Computed values

With SCAN+rVV10, we obtain for ordered Sc0.25In0.75N in P-43m, #215 an energy of mixing from InN and ScN in the F-43m structure of 6.610 meV/atom.